First-principles data

Formula & Symmetry & System & Method & Remark & Luminescence band width at 0 K for capture of a hole by the defect with charge -2 [eV] \\
\hline
monoclinic HfO2 & P21/c & N on O's site next to a vacancy of O, on the O site with 4 Hf neighbours at a mean 2.20 Å and the O site with 4 Hf neighbours at a mean 2.20 Å, net spin 0 μB at charge -1 and 1 μB at charge -2, in a metastable form at charge -2 & r2SCAN & the pair isn't bound at some charges; one charge would lose its carrier to a band; the host also self-traps holes; such values missed their lab check & 0.45 \\